Computed values

compound & case & theory & remark & Ru 3d5/2 BE (vs. E_F, one-point calibration to experiment) [eV] & Ru 3d5/2 CLS relative to the substrate component [eV] & initial-state contribution to the Ru 3d5/2 core-level shift relative to the substrate peak [eV] & Ru 3d5/2 final-state shift vs. the substrate line [eV] \\
\hline
pristine Ru(0001) & surface Ru atom (bonded to 9 Ru, and to Cl of the adsorbate; level with the adsorbate-free surface's top heavy atom; one of 4 alike) beside the adsorbed product of the step WCl5 → WCl4* + Cl*, θ = 0.99 nm⁻² & r2SCAN ΔSCF on r2SCAN+rVV10 geometries & its lab check passed, but had no case like this; the product may have lower forms & 279.72 & -0.28 & -0.23 & -0.05 \\